## Ca4LaBiTa2O12(1 0 0) (P2_1)
r2SCAN results
specific surface energy: 0.99 J m⁻²

## double perovskite Sr2TiMoO6(1 0 0) (Fm-3m)
r2SCAN results
specific surface energy: 1.28 J m⁻²